{"compound": "Mn7GeN2", "space_group": "P4/mmm", "method": "r2SCAN", "theoretical density [g/cm3]": 6.37, "energy relative to competing phases [meV per atom]": 20, "atomisation energy per atom [eV per atom]": 3.94, "Fermi-level density of states [per eV per atom]": 0.50}